DFT results

r²SCAN gives an O atom (bonded to 1 In, 1 Ga and 1 Zn; to 1 In, 2 Ga and 1 Zn without the defect; 3.74 Å from the defect) at interstitial H (charge -1; as a hydroxyl; nearest metals Zn at 2.4 Å, Ga at 2.5 Å, Ga at 2.7 Å, Zn at 2.9 Å and Zn at 2.9 Å) in amorphous-phase InGaZnO4 (remark: such values missed their lab check; a learned potential made the glass; it may ionize in a larger cell; metals trap two of the electrons, and in HSE06 such forms are almost never as stable as charge +1; the sign means little, as η is near 1) an oxygen-17 quadrupolar coupling C_Q of -3.28 MHz and a η (EFG) of 0.98.